Simulation summary

With ωB97X-D3(BJ), we obtain for gaseous RhCp(SMe2)⁻ (doublet, anion of: (cyclopentadienyl)(dimethyl sulfide)rhodium) a minimum center–ligand bond length r(Rh–C) of 2.289 Å, a longest center-to-ligand Rh–C distance of 2.383 Å, an internuclear separation R(Rh–S) of 2.154 Å and a Cp(centroid)–Rh–S of 159 degrees.

Calculations on LaYbO3 [Pnma] with DFT-LDA yield a static dielectric constant (at 0 K) of 30.8.

Calculations on the reaction Al-O + H2O → Al-OH + H-O of one molecule with one Al-O bond in Zr2Al2O7 glass (on average for 3 bonds taken as representative) with r2SCAN+rVV10 (remark: barely checked against measurements; a learned potential made the glass; probably about 0.2 eV too low, to judge by coupled cluster on molecules; the search is unsure in glasses with a metal; many such bonds gave no path; at some sites the attacked bond doesn't fully break; at some sites a higher saddle may lie on the way) yield a barrier height ΔE‡ relative to the infinitely separated molecule and glass of 1.27 eV.

With r2SCAN ΔSCF on r2SCAN+rVV10 geometries, we obtain for a C atom (in C6H14O3V; bonded to H, O and 2 C; one of 2 alike) of the adsorbed product of the step O-H* + VO(OiPr)3 → O-VO(OiPr)2* + iPrOH on α-cristobalite SiO2(101) with 4.9 single silanols per nm² (coverage 0.61 per nm²) (remark: its lab check passed, but had no case like this; the product may have lower forms) a C 1s core ionization energy (relative to the vacuum level of the surface with no adsorbate, calibrated using one experimental peak) of 292.18 eV.

Calculations on the reaction Ru(chd)(CO)3 → C9H7O3Ru* + H* (by C-H scission; Ru(chd)(CO)3 = tricarbonyl(1,3-cyclohexadiene)ruthenium) at a full inhibitor layer of ethanol (bound by EtOH → C2H5O* + ½ H2; 5.7 per nm²), less one molecule per cell, on clean Ru(0001) (surface cell area 1.57 nm²) with optB88-vdW//r2SCAN+rVV10 (remark: not checked against measurements; the inhibitors move aside, over an unknown barrier) yield a reaction energy with the products still adsorbed, referenced to the separated reactants of -0.33 eV.

With r2SCAN meta-GGA, we obtain for a Ga atom (bonded to 4 O; 3.66 Å from the defect) at interstitial H (charge -1; as H on metal; nearest metals Zn at 1.6 Å, Ga at 2.2 Å, Ga at 2.4 Å, Ga at 2.9 Å and Ga at 3.0 Å) in Ga-Zn-O in the amorphous phase (Ga:Zn at. ratio 1:1) (remark: not checked against measurements; a learned potential made the glass; usually not the lowest form at this charge; without the cell's charged background, about 0.2 eV higher per unit of positive charge; with the core hole its sign may differ) an initial-state Ga 1s core-level binding energy shift relative to the Ga average in the defect-free film of -0.13 eV and a Ga 1s binding energy shift without final-state effects, relative to the same atom in the absence of the defect of -0.03 eV.

With HSE06 hybrid DFT, we obtain for V_O near the a-Al2O3/a-InGaZnO4 interface (5.1 Å into the amorphous Al2O3 from interface 1, total charge +2, reaction: H in the O vacancy + H on a nearby anion → the vacancy + H2) (remark: one path at one site in one model; not checked against measurements) an Ea,fwd of 1.75 eV, a reverse energy barrier of 0.47 eV and a total-energy change from initial to final state of 1.28 eV.

Calculations on titanium replacing zinc (Ti(Zn)) in ZnInGaO4 [R3m] with r2SCAN with HSE06 band edges (remark: a further charge may be stable; this method missed its lab check) yield a highest stable charge state of 2 e and a lowest value of q among the stable charge states of 0.00 e.

Calculations on the aqueous reaction with reactants Si(OH)2(CH3)(OSiH3) and H2O and products CH4 and Si(OH)3(OSiH3) (pure water as a continuum only, non-dissociated solutes at 1 mol/L) with r2SCAN-D4/SMD//B3LYP-D4 (remark: checked against only a few measurements) yield a Gibbs free energy change for the reaction at 25 °C of -103.5 kJ mol⁻¹.

Calculations on interstitial Li in zinc-blende InAs [F-43m] (charge +1) with DFT (PBEsol) (remark: the host's gap nearly or wholly closes in this functional) yield a direction-independent on-site spring constant k of lithium of 2.0 eV/Å².

With HSE06 hybrid DFT, we obtain for interstitial F in wurtzite ZnO [P63mc] (in the lowest form on its migration path) (remark: a rival form or path lies close; not checked against measurements) a P_min (q = -1, EF at VBM), lowest principal value of the elastic dipole tensor Pij (P > 0 for expansion) of 5.8 eV, a P2 (principal elastic dipole components ordered P1 ≤ P2 ≤ P3, positive = expansive), q = -1, EF = E_VBM of 5.8 eV and a P_max(q = -1, EF = E_VBM), largest eigenvalue of the elastic dipole tensor (positive = expansion) of 5.9 eV.

Calculations on the gas-phase electron-impact dissociative ionization e + IrO(OH) → Ir(OH)⁺ + O + 2e with r2SCAN-D4//ωB97X-D3(BJ) (remark: not checked against measurements) yield a reaction threshold energy from thermochemistry at 0 K of 14.82 eV.

With HISS, we obtain for rhenium at an interstitial site (Re(i)) in diamond cubic Si (spin magnetic moments of 1 and 2 μB in charge states 0 and -1, respectively) (remark: the spin is unsure; such values missed their lab check) a Franck–Condon relaxation energy in charge state 0 after a vertical transition from charge state -1 of 0.02 eV, a mean number of phonons emitted (Huang–Rhys factor) on relaxing in charge state 0 from the charge -1 geometry of 0.79, a ħω_eff, charge state q = 0, along the 0/-1 configuration coordinate of 32 meV, a Franck–Condon relaxation energy in charge state -1 after a vertical transition from charge state 0 of 0.02 eV, a mean number of phonons emitted (Huang–Rhys factor) on relaxing in charge state -1 from the charge 0 geometry of 0.77 and a ħω_eff, charge state q = -1, along the 0/-1 configuration coordinate of 31 meV.

Calculations on gaseous TaMe (name: methyltantalum) with ωB97M-V//ωB97X-D3(BJ) (remark: the singlet is spin-contaminated, so the true gap is probably about twice this) yield a singlet–triplet splitting ΔEST (singlet minus triplet, no ZPE) of 0.33 eV.

Calculations on B2(ads) on NiSi2(111) with Si termination with RPBE//rev-vdW-DF2 (remark: the same calculation in rev-vdW-DF2 missed its lab check) yield a formation energy with BH3(g) and H2(g) as reference states of 0.30 eV.

With HISS, we obtain for V_O near the a-HfO2/a-Al2O3 interface (site in the amorphous Al2O3 film, 5.1 Å off interface 2, CN = 3 (Al)) (remark: one site in one model; not converged with the cell's size; a lower structure may be missing; the same calculation in HSE06 missed its lab check) a +2/0 trap level above the valence band edge of amorphous HfO2 of 4.12 eV.